Simulation summary

Measurements on Er2SiO5 (C2/c) find a density of 6.8 g/cm³. Within r²SCAN, Er2SiO5 in P21/c (remark: 4f levels left out) is found to have an E_above_hull of 14 meV/atom and a ρ of 7.57 g/cm3. CuNiF5 in P-1 was studied in r2SCAN+U, where its computed band-gap energy equals 0.0 eV. Sc3As in Cmcm was studied in r²SCAN, where its B0 equals 76 GPa. SiSb2 in Pbam was studied in r2SCAN+rVV10, where its average atomic basin volume of silicon from Bader analysis equals 21.5 Å3 and its average atomic basin volume of antimony from Bader analysis equals 33.4 Å3. C8H16N2O4 in P21 was studied in r2SCAN+rVV10, where its energy offset between the first and second valence bands equals 0.00 eV. CaHf7O15 in P-1 was studied in r²SCAN, where its electron effective mass for density of states calculations equals 7.3 m_e, its CB effective density of states at room temperature equals 5e+20 cm^-3, its energy separation between the two lowest conduction bands equals 0.01 eV, its hole eff. mass equals 2.8 m_e, its mh* (DOS) equals 4.5 m_e and its effective density of states in the valence band at room temperature equals 2.4e+20 cm^-3. LiSr3TaO6 in R-3c was studied in r²SCAN, where its energy offset between the first and second valence bands equals 0.00 eV. C22H28N6O8Zn in P-1 was studied in HSE06, where its computed minimum direct energy gap equals 3.69 eV and its computed Eg^SOC equals 3.69 eV. Pd4InAl3 in R-3m was studied in r²SCAN, where its formation energy equals -0.8 eV per atom. CaInSnBi in Pmmm was studied in r2SCAN+rVV10, where its number of 5s electrons per indium atom in filled states equals 1.5, its EF-referenced center of mass of the occupied In 5s partial DOS equals -4.82 eV, its number of 5p electrons per indium atom in filled states equals 2.0, its number of 5s electrons per tin atom in filled states equals 1.7, its EF-referenced center of mass of the occupied Sn 5s partial DOS equals -6.81 eV and its number of 5p electrons per tin atom in filled states equals 2.7. SrLaAuTe3 in Pnma was studied in HSE06, where its computed band-gap energy equals 1.4 eV. Within r2SCAN+rVV10, Ba2SiSe5 in Cm is found to have a stiffness coefficient c44 of 7.5 GPa, a stiffness coefficient c55 of 7.2 GPa, a stiffness coefficient c66 of 14.1 GPa, a stiffness coefficient c15 of 2.3 GPa, a stiffness coefficient c25 of 2.7 GPa and a stiffness coefficient c35 of -7.9 GPa.